First-principles data

formula & space group & method & result \\
\hline
sodium tantalum oxide Na$_3$TaO$_4$ & I$\bar{4}$3m & HSE06 & calculated least direct gap 6.46 eV; density 5.34 g/cm³; energy above competing phases 7 meV/atom \\
BaLuHO$_2$ & P3$_1$ & DD-r²SCANH with spin-orbit coupling & calculated band gap 5.80 eV \\